monoclinic hafnia, Sn at the Hf position complexed with an interstitial H atom, net spin 0 μB at charge -1 and 1 μB at charge -2, in a metastable form at charge -1
functional: HISS
remark: one charge is never the lowest (negative U); the pair isn't bound at some charges
mass-weighted structural difference ΔQ = (Σ mi ΔR_i²)^½ between charge states -1 and -2: 2.75 amu^½ Å
maximum atomic displacement between charge states -1 and -2: 0.24 angstrom